r²SCAN+rVV10 gives Am4 Br6 O1 in P63mc, no. 186 a net magnetization of 1.08 T.
DFT (r2SCAN) predicts that Ni13Ga5 in C2/m has a net magnetization of 0.015 T and a spin polarization ratio at the Fermi level of 3 %.
r²SCAN+U gives K2BaUF8 in I-4m2 a net magnetization of 0.11 T.
DFT (r2SCAN) gives Al2 Ca1 La3 in Pmc21, no. 26 a net magnetization of 0.020 T and a spin polarization ratio at the Fermi level of 17 %.
DFT (r2SCAN) predicts that Al5 Co1 Pd4 in P4/mmm, no. 123 has a net magnetization of 0.077 T and a spin polarization ratio at the Fermi level of 3 %.
r²SCAN+U predicts that Mo1 O12 Tl2 W3 in C2/m, no. 12 has a net magnetization of 0.085 T.
DFT (r2SCAN) gives La1 Sc4 Si4 in P212121, no. 19 a net magnetization of 0.073 T and a spin polarization ratio at the Fermi level of 31 %.
r²SCAN+rVV10 predicts that Br6 Ce1 Pu2 in C2/m, no. 12 has a net magnetization of 0.56 T and a spin polarization ratio at the Fermi level of 100 %.
DFT (r2SCAN) predicts that Ba1 Gd1 O3 in R-3c, no. 167 has a net magnetization of 0.84 T and a spin polarization ratio at the Fermi level of 100 %.
DFT (r2SCAN) gives Ba6Sr5Ca in Immm a net magnetization of 0.008 T and a spin polarization ratio at the Fermi level of 19 %.
r²SCAN+U gives Ca3CeMn4O12 in Pm a net magnetization of 0.75 T and a spin polarization ratio at the Fermi level of 100 %.
DFT (r2SCAN) predicts that Co8 Hf1 Y3 in R3m, no. 160 has a net magnetization of 0.53 T and a spin polarization ratio at the Fermi level of -33 %.
DFT (r2SCAN) gives Co2 Cr1 Mn1 in P4/mmm, no. 123 a net magnetization of 0.68 T and a spin polarization ratio at the Fermi level of -89 %.
r²SCAN+rVV10 gives As2 K1 Rb2 in C2/c, no. 15 a net magnetization of 0.064 T and a spin polarization ratio at the Fermi level of -99 %.
r²SCAN+U predicts that Np3 O10 Rb4 in I4/mmm, no. 139 has a net magnetization of 0.20 T and a spin polarization ratio at the Fermi level of 100 %.
r²SCAN+U gives B4 Mn3 O12 Sr1 in C2, no. 5 a net magnetization of 0.64 T.
DFT (r2SCAN) predicts that B5 Be2 Gd1 O11 in Pna21, no. 33 has a net magnetization of 0.44 T.
DFT (r2SCAN) predicts that HfMnCo4 in F-43m has a net magnetization of 1.44 T and a spin polarization ratio at the Fermi level of -62 %.
DFT (r2SCAN) predicts that Ti2 V11 in R-3m, no. 166 has a net magnetization of 0.11 T and a spin polarization ratio at the Fermi level of -20 %.
DFT (r2SCAN) predicts that Al9 Cr3 Si1 in P63/mmc, no. 194 has a net magnetization of 0.067 T and a spin polarization ratio at the Fermi level of -15 %.
r²SCAN+rVV10 predicts that Ag6 Cl12 Re1 in R-3, no. 148 has a net magnetization of 0.029 T and a spin polarization ratio at the Fermi level of 82 %.
r²SCAN+U gives F6 Rb2 W1 in P-3m1, no. 164 a net magnetization of 0.15 T.
r²SCAN+U+rVV10 predicts that Cl8 Cr1 Ge2 Na1 in P-1, no. 2 has a net magnetization of 0.12 T.
DFT (r2SCAN) gives Ca1 K2 O4 Rh1 in P2/m, no. 10 a net magnetization of 0.10 T and a spin polarization ratio at the Fermi level of -100 %.
DFT (r2SCAN) predicts that Eu1 H6 N3 Rb1 in C2/c, no. 15 has a net magnetization of 0.57 T and a spin polarization ratio at the Fermi level of 82 %.
DFT (r2SCAN) gives Co1 Ni1 Ti4 in P4/mmm, no. 123 a net magnetization of 0.094 T and a spin polarization ratio at the Fermi level of 5 %.
DFT (r2SCAN) predicts that yaroshevskite (Cu9V4O18Cl2) has a net magnetization of 0.079 T.
r²SCAN+U predicts that Cr5 O9 in P-1, no. 2 has a net magnetization of 1.03 T and a spin polarization ratio at the Fermi level of 100 %.
r²SCAN+U gives Cl6 In1 Pu1 Rb2 in P21/c, no. 14 a net magnetization of 0.17 T.
DFT (r2SCAN) gives Mg2Co3 in C2/m a net magnetization of 0.82 T and a spin polarization ratio at the Fermi level of -51 %.
DFT (r2SCAN) predicts that Co1 Cr1 Ni14 in Amm2, no. 38 has a net magnetization of 0.97 T and a spin polarization ratio at the Fermi level of -55 %.
r²SCAN+U+rVV10 gives Ni(NO3)2·2H2O in P21/c a net magnetization of 0.17 T.